Simulation summary

transition-state theory on r²SCAN+rVV10 run on fluorosilicate glass (SiOF) with 7% F (modelled as Si36F8O68), reaction Si-F + HCl → Si-Cl + HF of one molecule with one Si-F bond, at one 1.58 Å bond picked for a low product, with the attacked Si bonded to 1 F and 3 O, and the leaving F to 1 Si (remark: not checked against measurements; the glass is a bond-switching model; no tunnelling or back reaction) finished: log10(A/s⁻¹) at 900 °C (ZPE term included in A) = 11.4
PBEsol (partly with r²SCAN force constants) + T-matrix and Boltzmann transport run on indium gallium zinc oxide (ZnInGaO₄) (R3m, rhombohedral), Ca-on-Ga substitution, orientationally averaged, ordered configuration, -1 charge state, without scattering by free carriers (remark: the same calculation in r2SCAN missed its lab check on dopants that give free carriers; the defect's scattering is probably a little low; the real, disordered material conducts heat much less well) finished: lattice heat conductivity for 1 × 10¹⁷ defects per cubic centimetre at 300 K = 23.2 W/m·K, lattice component of the thermal conductivity at 300 K with 1 × 10¹⁸ defects per cm³ = 23.2 W/m·K, lattice thermal conductivity at 300 K for a defect concentration of 1 × 10¹⁹ cm⁻³ = 22.9 W/m·K, phononic thermal conductivity at 300 K with 1 × 10²⁰ defects per cubic centimeter = 20.8 W/m·K, lattice thermal conductivity at 300 K for a defect concentration of 1 × 10²¹ cm⁻³ = 14.4 W/m·K
B3LYP-D4/C-PCM run on wet-chemical oxidation by aqueous HO₂⁻ of the Ge-H bond in GeH(GeH₃)₂-H (cluster model for germanium), oxidation in a single elementary step, 1 molar etchant, 3 more waters included explicitly (remark: this method missed its lab check; B3LYP-D4 and ωB97M-V disagree, so the saddle may be misplaced; ωB97M-V's barriers for Ge and SiGe are far above those from measured etch rates) finished: free energy rise between the two structures that determine the ωB97M-V barrier (25 °C) = 102.6 kJ/mol
HSE06 on r²SCAN geometries run on amorphous indium gallium zinc oxide with an atomic ratio of In:Ga:Zn = 5:1:6, O atom (bonded to 2 In, 1 Ga and 1 Zn; to 1 In, 1 Ga and 1 Zn without the defect; 2.49 Å from the defect) at interstitial H (charge -1; as H on metal; nearest metals Ga at 1.6 Å, Ga at 2.4 Å, Zn at 2.4 Å, Zn at 2.9 Å and In at 3.2 Å) (remark: such values missed their lab check; a learned potential made the glass; usually not the lowest form at this charge) finished: ¹⁷O quadrupole coupling C_Q (eQV_zz/h) = 3.33 MHz
LC-ωPBE-D3(BJ)/SMD//B3LYP-D4 run on bond-cleaving attack of HF, accompanied by HCl, on the Si–N bond of the Si3N4 cluster model Si(NHSiH₃)₂(OH)-NHSiH₃ in water, 3 additional explicit water molecules, 1 M preassociated etchant, associative pathway (remark: this method missed its lab check; the change with temperature is unreliable; ωB97M-V's Si-N barriers are far below those from measured etch rates) finished: log10 of the Eyring rate constant per bond (s⁻¹) at 80 °C and 1 M preassociated etchant = 6.6
r²SCAN ΔSCF on HSE06+D3(BJ) geometries run on single-layer MoS₂ with an amorphous Al₂O₃ overlayer, Al atom (bonded to 6 O at 1.83 to 1.97 Å; 5.9 Å into the amorphous Al2O3 from the interface) in a stack (remark: atoms' shifts narrowly missed their lab check; one small model of the interface; the frozen core made Al's shifts 12% off in test molecules) finished: ΔE_B(Al 2p) referenced to the average line position inside the a-Al₂O₃ layer = -0.35 eV
transition-state theory on r²SCAN-D4//PBE0-D3(BJ) run on gas-phase reaction Li(dmap) + H2O → Li(OH) + Hdmap, dmap: 1-dimethylamino-2-propoxo (remark: not checked against measurements; the saddle lies below the separated products; the reactants first form a complex; the barrier from the reactants' complex may be much higher) finished: lg(k′/s⁻¹) at 200 °C and 100 Pa coreactant partial pressure, pseudo-first-order = 2.6, lg(k′/s⁻¹) at 300 °C and 100 Pa coreactant partial pressure, pseudo-first-order = 3.4, lg(k′/s⁻¹) at 400 °C and 100 Pa coreactant partial pressure, pseudo-first-order = 4.0
rev-vdW-DF2 run on dissociation of adsorbed SiH₂ to adsorbed SiH and H on Sc/Si-terminated ScSi(010) (unit cell with c < a < b) (remark: this method missed its lab check; the program warned about an electronic state; the barrier may be too low, as DFT didn't follow the whole path) finished: forward barrier E_a,fwd, referenced to the adsorbed reactant = 0.20 eV
RPBE + transition-state theory with r²SCAN vibrations run on Si vacancy on Ni/Si-terminated δ-Ni2Si(001), most stable bulk-truncated termination (remark: the same calculation in r2SCAN missed its lab check on pure metals' adatoms; its lowest form is Si vacancy plus Ni vacancy plus Ni adatom; a lower path may exist; a lower form of the defect may exist; may not be converged with the cell's size; this ideal face wouldn't be stable in equilibrium) finished: log10[D_d (cm²/s)] across [010] at T = 300 °C = -11.6
ωB97X-D3(BJ) run on gaseous BCl2(NHMe)⁻, doublet, anion of: dichloro(methylamino)borane (remark: the ion is at best metastable) finished: Hirshfeld charge q(B) = -0.12 e, minimum Hirshfeld atomic charge q(Cl) = -0.30 e, most positive chlorine Hirshfeld atomic charge = -0.29 e, Hirshfeld charge on the methylamido ligand = -0.28 e, Hirshfeld spin population ρ_spin(B) = 0.62, lowest Hirshfeld spin population among the chlorine atoms = 0.10
r²SCAN + a Boltzmann size-effect model run on Au3 Zr1 (Pmmn, orthorhombic), upper face (011), I along [100], single grain, diffuse surfaces (p = 0), lattice parameters with a less than b (remark: not checked against measurements; its bulk resistivity comes from a calculation that missed its lab check) finished: ρ(295 K) of a square wire, w = h = 5 nm = 73.1 μΩ·cm, ρ(295 K) of a square wire, w = h = 10 nm = 51.7 μΩ·cm, ρ(295 K) of a square wire, w = h = 20 nm = 41.4 μΩ·cm
ωB97M-V//ωB97X-D3(BJ) run on intermediate of the gas-phase oxidative addition IrCp(CO) + SiH2Cl2 → IrH(SiHCl2)Cp(CO), triplet, with both the old and the new bonds, off the path (remark: not checked against measurements; strong spin-orbit coupling is left out) finished: enthalpy relative to the separated reactants at 298 K = -11.6 kJ/mol